FeGeSc (space group P-62m, hexagonal) (+0.8% uniaxial strain parallel to [0001]) was studied in PBE, where its net spin moment equals 0.61 μB per atom.